Calculations on the (110) surface of Rb2PdCl3I (Amm2) (6.2 Å film) with hybrid DFT (HSE06) yield a surface energy of 0.15 J/m².

Calculations on the (010) facet of BiIn2GaS6 (No. 11) (5.7 Å film) with DFT (r2SCAN) yield a surface energy of 0.51 J/m².

With DFT (r2SCAN), we obtain for the (10-10) surface of CoPdSb2 (P-3m1) (10.3 Å film) a surface energy of 0.89 J/m².

With DFT-LDA, we obtain for the (001) facet of CsVSe2 (No. 15) (8.0 Å film) (remark: doubtful: it includes the strain energy of another functional's geometry) a surface energy of 0.64 J/m².